Formula & Symmetry & Method & Linear birefringence & Optical index n & observed \\
\hline
trigonal In$_{2}$MoO$_{6}$ & P321, #150 & r²SCANh, of the electrons alone, at long wavelengths & 0.072 & 2.275 & - \\
yttrium gallium garnet (YGG) & - & HSE06, of the electrons alone, at long wavelengths & 0.000 & 1.911 & refractive index = 1.93 (single crystal, at 633 nm) \\
La2O2Te & P-3m1 & r²SCAN, of the electrons alone, at long wavelengths & 0.035 & 2.424 & - \\
orthorhombic CaTeO$_{4}$ (calcium tellurate) & Pbcn, #60 & r²SCANh, of the electrons alone, at long wavelengths & 0.130 & 1.768 & - \\
monoclinic MgNiGe$_{2}$O$_{6}$ & C2/c, #15 & HSE06, on the structure from r²SCAN+U, of the electrons alone, at long wavelengths & 0.039 & 1.845 & - \\
K3YF6 & P21/c & r²SCAN0, of the electrons alone, at long wavelengths & 0.007 & 1.367 & - \\
monoclinic Na$_{3}$B$_{3}$As$_{2}$O$_{9}$ & P2$_{1}$/c, #14 & r²SCANh, of the electrons alone, at long wavelengths & 0.215 & 1.693 & - \\
fresnoite-type Tl$_{2}$V$_{3}$O$_{8}$ & - & HSE06, on the structure from r²SCAN+U, of the electrons alone, at long wavelengths & 0.060 & 1.969 & - \\
monoclinic RaMo$_{3}$O$_{10}$ & P2$_{1}$/c, #14 & r²SCANh, of the electrons alone, at long wavelengths & 0.231 & 2.018 & - \\
orthorhombic ZnAlAsS & Pca2$_{1}$, #29 & r²SCANh, of the electrons alone, at long wavelengths & 0.073 & 2.548 & - \\
Ag3TaTe4 & P-43m & r²SCAN, of the electrons alone, at long wavelengths & 0.000 & 2.595 & - \\
monoclinic RbO$_{3}$ (rubidium ozonide) & P2$_{1}$/c, #14 & HSE06, on the structure from r²SCAN, of the electrons alone, at long wavelengths & 0.242 & 1.526 & - \\
Cs2ZrO3 & Cmcm & PBE0, of the electrons alone, at long wavelengths & 0.056 & 1.785 & - \\
orthorhombic Gd$_{2}$TiO$_{5}$ & - & HSE06, on the structure from r²SCAN+U, of the electrons alone, at long wavelengths & 0.023 & 1.998 & - \\
orthorhombic Sr$_{2}$Mn$_{2}$O$_{5}$ & Pbam, #55 & HSE06, on the structure from r²SCAN, of the electrons alone, at long wavelengths & 0.023 & 2.211 & - \\
orthorhombic PbMgF$_{4}$ & Cmc2$_{1}$, #36 & PBE0, of the electrons alone, at long wavelengths & 0.066 & 1.613 & - \\